First-principles data

| Crystal | Symmetry | Functional | Lattice constant a [Å] | Lattice constant c [Å] |
|---|---|---|---|---|
| rhombohedral Ga5N4As | #160 | DFT-r2SCAN | 3.321 | 41.66 |